Simulation summary

DFT (r2SCAN) run on Al2GeO5 (01-2) surface in P-1, no. 2 finished: ionization potential = 7.42 eV
DFT (r2SCAN) run on KBaScWO6 (001) surface in P4_2/mmc, no. 131 finished: ionization potential = 4.33 eV
DFT (r2SCAN) run on Th2Pa2O9 in P-3m1, (0001) surface finished: ionization potential = 5.66 eV
DFT (r2SCAN) run on CuVS3 in Pmn21, (010) surface finished: ionization potential = 5.87 eV